Calculated properties

r²SCAN predicts that RbPbIrH6 (P3m1) has a D_calc of 6.310 g/cm^3, a ⟨dNN⟩ of 1.884 Å, a lattice parameter along the a axis of 5.135 Å, a c of 5.658 Å and a Rb-site bond length averaged over the 9 nearest neighbours of 2.880 Å.

PET-OMat-S (machine-learned potential) gives MAX-phase Nb2GeC a wavenumber of the lowest-lying optical phonon at the Brillouin zone centre (negative if imaginary) of 91.14 cm⁻¹.

rVV10 gives YTeH (C2/m) (remark: doubtful) a CBM effective mass of 1.22 mₑ.

HSE predicts that Zn3Ag (Cmmm) has a wavenumber of the lowest-lying optical phonon at the Brillouin zone centre (negative if imaginary) of 63.57 cm⁻¹.

HSE06+D3(BJ) predicts that Ga4SeS3 (Cm, monoclinic) has a calculated VBM–CBM gap of 2.15 eV.

r²SCAN predicts that NaKInGaF6 (F-43m, cubic) (+3% shear strain between [001] and [110]) has a wavenumber of the lowest-lying optical phonon at the Brillouin zone centre (negative if imaginary) of 34.91 cm⁻¹.

LDA gives CdHgSeTe (Pmm2, orthorhombic) a mean atomic volume of 30.7 Å³/atom.

HISS+SOC predicts that orthorhombic AgAlO2 (-1.2% biaxial strain in the (001) plane) has a calculated minimum vertical band gap of 3.429 eV.